Simulation summary

According to r²SCAN, Mg2Cu3Ge2 [C2/m] has a cell volume per atom of 16 Å³ per atom. At the r²SCAN level, Mg3Pd2PtZn3 [P-62m] shows a cell volume per atom of 16 Å³ per atom.